compound; space group; system; method; remark; isotropic hyperfine constant a(²⁹Si) [MHz]; anisotropic part b of the silicon-29 hyperfine interaction (where A∥ = a + 2b) [MHz]
silicon (Si); -; Sn–F complex (Sn_Si–Fᵢ), charge 0, spin 1/2, about Cs symmetry, nucleus: Si with 3 Si at 2.33 to 2.34 Å and 1 Sn at 2.51 Å, 2.51 Å from the atom with the most spin, mean of 2 alike; DD-PBE0 on HSE06 geometries; "this charge is never the stable one; probably depends on the cell's size; the isotropic part lacks core polarization"; -33.2; -2.73
4H-silicon carbide; #186; Al-on-Si substitution, 4H polytype, charge 0, spin 1/2, on the hexagonal site of Si, about C1 symmetry, nucleus: Si with 4 C at 1.86 to 1.90 Å, 1.86 Å from the atom with the most spin; r2SCAN on HSE06 geometries; "the cell is far too small for this state; sensitive to the k-mesh; rough, as it's sensitive to the k-mesh; the isotropic part lacks core polarization"; 10.1; -1.11